hydroxylated bixbyite In2O3(111) with 3.4×10¹⁴ cm⁻² bridging OH groups, reaction O-InMe(dmp)* + H2O → O-In(OH)(dmp)* + CH4 (co-reactant's ligand exchange; following O-H* + InMe2(dmp) → O-InMe(dmp)* + CH4; the grafted In is bonded to one O and one OH of the surface; dmp = 3-dimethylaminopropyl), slab model with a 1.78 nm² lateral cell / rev-vdW-DF2//r2SCAN+rVV10 (remark: r2SCAN+rVV10 missed its lab check on barriers; a higher saddle may lie on the way; the barrier may be largely the molecule's release from another site; the saddle covers only part of the step) / Ea (relative to the adsorbed state) 1.34 eV / TS energy vs. separated reactants 0.35 eV / reverse reaction barrier relative to the adsorbed product state 1.32 eV
(01-12) GaF3 at the fivefold site, ligand transfer F* + SiCl(CH3)3 → Cl* + SiF(CH3)3, which hands Cl to a top Ga atom (originally bonded to 5 F), periodic surface cell, 2.01 nm² in area / RPBE//r2SCAN+rVV10 (remark: r2SCAN+rVV10 missed its lab check on barriers; a lower path may exist) / activation energy Ea, referenced to the adsorbed state 0.66 eV / ETS relative to the separated reactants 0.66 eV / activation energy of the reverse reaction, measured from the adsorbed products 0.69 eV
β-Si3N4(0001) slab covered with 6.0 Cl/nm² and 6.0 NH/nm², etch step (*N)2(*NH)SiCl + HCl(g) → (*N)(*NH)SiCl2 + *NH (HCl breaking the Si-N back bond (to *N)), simulation box with 1.50 nm² in-plane area / rev-vdW-DF2//r2SCAN+rVV10 (remark: r2SCAN+rVV10 missed its lab check on barriers; a higher saddle may lie on the way; the saddle covers only a later part of the step; the saddle may be that of another motion) / forward barrier from the adsorbed state 2.59 eV / ETS (relative to separated reactants) 2.43 eV
dimerized Si(100)-(2×1) with one terminal Si-F bond per dimer atom, etch step F2(g) → F (on a further Si) + F (on the site's neighbour Ge and the site's own Si), with the surface's Ge-Si (the named bond) parted (the first reaction of F2 near the Si-Ge back bond of (*Ge)2(*GeF)SiF; Ge in place of three of the site's Si neighbours), simulation box with 1.18 nm² in-plane area / r2SCAN+rVV10 (remark: this method missed its lab check on barriers; another bond may react more easily; no saddle was found; the barrier from the intact adsorbed state is unknown) / activation energy Ea referenced to the path's starting point 0.00 eV
α-cristobalite SiO2(101) surface with 4.9 single silanol groups/nm², reaction O-SiH2(SiH3)* + NH3 → O-SiH2(NH2)* + SiH4 (co-reactant's ligand exchange; following O-H* + Si3H8 → O-SiH2(SiH3)* + SiH4; the grafted Si is bonded to one O of the surface), simulation box cross-sectional area: 1.63 nm2 / RPBE//r2SCAN+rVV10 (remark: r2SCAN+rVV10 missed its lab check on barriers; a higher saddle may lie on the way) / forward barrier from the adsorbed state 1.71 eV / energy of the transition state with respect to the infinitely separated reactants 1.30 eV / reverse barrier height measured from the adsorbed product state 1.74 eV
hydroxylated hexagonal La2O3(0001), with 10.0 OH per nm², reaction O-H* + O-AlMe(OiPr)* → (O)2Al(OiPr)* + CH4 (later ligand exchange; following O-H* + AlMe2(OiPr) → O-AlMe(OiPr)* + CH4; the grafted Al is bonded to one O and one OH of the surface), 1.20 nm² cell / HSE06-D3(BJ)//r2SCAN+rVV10 (remark: r2SCAN+rVV10 missed its lab check on barriers; may be largely strain) / activation energy 1.50 eV / reverse reaction barrier relative to the adsorbed product state 1.67 eV
otherwise H-covered 3C-SiC(001)-2×1, reaction H(g) + SiH2Cl* → SiH2* + HCl(g) (abstraction by a radical) at a surface Si atom, H* on an Si next to the site, 1.52 nm² cell / ωB97M-V//r2SCAN+rVV10 (remark: r2SCAN+rVV10 missed its lab check on barriers) / Ea (relative to the adsorbed state) 0.70 eV / TS energy vs. separated reactants 0.74 eV / reverse reaction barrier relative to the adsorbed product state 0.68 eV / max(Ej − Ei) over all states i and later states j of the reaction path, including the desorbed state 0.74 eV
bare α-Al2O3(1-102) slab, etch step PF3(g) → F (on 1 Al) + PF2 (on 2 Al and 1 O) (PF3 breaking its P-F bond), simulation box with 1.22 nm² in-plane area / rev-vdW-DF2//r2SCAN+rVV10 (remark: not checked against measurements; the path starts from an adduct; the saddle covers only a later part of the step) / activation energy Ea referenced to the path's starting point 0.00 eV / ETS (relative to separated reactants) -1.80 eV